Q: What does PBEsol give for KHgBiBr3Cl3 in P1, triclinic (remark: doubtful: it relaxed to a cell whose proportions differ from the given one's by over 8%)?
A: The transverse wave speed cT in a polycrystalline solid is 0.955 km/s and the θD from the mean sound velocity is 98.64 K.

Q: What does rMS-RPBEl give for AgTl2AlF6 in Fm-3m?
A: The E_f is -2.18 eV atom⁻¹.

Task: estimate the SevenNet-l3i5 (machine-learned potential) result for Li6OTe2 in P-3m1, trigonal.
Answer: elastic modulus C44 15.84 GPa, VRH Poisson's ratio 0.308, longitudinal sound speed in the polycrystalline material 3.980 km/s, transverse wave speed cT in a polycrystalline solid 2.097 km/s and θD from the mean sound velocity 270.6 K

Q: What does HSE06 give for InGa4Sb5 in R3m, rhombohedral (+2.4% biaxial strain in the (0001) plane, other dimensions held)?
A: The calculated Eg is 0.16 eV.